{"compound": "elemental silicon", "system": "substitutional gold atom next to vanadium at an interstitial site, charge +1, spin 1/2, about C2v symmetry, nucleus: Au with 4 Si at 2.40 to 2.46 Å and 1 V at 2.75 Å, part of the defect, 2.75 Å from the atom with the most spin", "method": "HSE06 hybrid DFT", "remark": "transition-metal guests' couplings missed their lab check; the ground state is unsure; may be spin-contaminated; rough, as it's sensitive to the k-mesh; the orbital term is left out, and may be large", "¹⁹⁷Au hyperfine A-tensor eigenvalue closest to zero [MHz]": 26.5, "principal component of the ¹⁹⁷Au HFC tensor with the middle absolute value [MHz]": 50.7, "¹⁹⁷Au principal hyperfine coupling constant of largest magnitude [MHz]": 73.2, "core-polarization term of ¹⁹⁷Au A_iso [MHz]": 4.30}
{"compound": "silanol-terminated alpha-quartz SiO2(0001) (9.7 OH nm⁻², all geminal)", "system": "ordered monolayer of the aminosilane C11H19NSi (O-H* + R-SiMe2(NMe2) → O-SiMe2R* + HNMe2, R = benzyl), molecular coverage 1.95 nm⁻², 2 per periodic cell", "method": "rev-vdW-DF2", "remark": "this kind of calculation missed its lab check; such tilts were far too large", "tail tilt ⟨θ⟩ from the surface normal [°]": 25.5}
{"compound": "non-polar orthorhombic (Pbcn) Hf0.5Zr0.5O2 with N on 1.56% of the anion sites and F on 1.56% of the anion sites", "system": "zero pressure, one Hf16Zr16O62NF SQS", "method": "HSE06 on r2SCAN+rVV10 geometries", "remark": "not checked against measurements", "theoretical band-gap energy (counting any defect levels) [eV]": 5.41}
{"compound": "wurtzite AlN", "space_group": "P63mc", "system": "Ti on Al's site next to Y on Al's site, in its lowest form at each charge", "method": "DD-r2SCAN", "remark": "not checked against measurements", "acceptor level (0/-1) above E_v [eV]": 5.35, "dε(0/-1)/dP, referenced to the VBM [meV/GPa]": 14, "pressure derivative of the (0/-1) level depth below the conduction-band minimum [meV/GPa]": 30}